Computed values

formula & symmetry & functional & formation energy per atom [eV atom⁻¹] \\
\hline
Ag2HgSnTe2S2 & C2 & r²SCAN+rVV10 & -0.20 \\